Computed values

With r2SCAN, we obtain for Yb₄Bi₃O₁₂ (P1) a highest spin moment in any atom-centred sphere of 0.92 Bohr magnetons. Calculations on C₃₂H₃₂N₂ (P1̄) with r2SCAN+rVV10 yield a mean Bader atomic volume of carbon of 10.0 Å3, a mean Bader atomic volume of hydrogen of 6.6 Å3 and a mean Bader atomic volume of nitrogen of 10.7 Å3.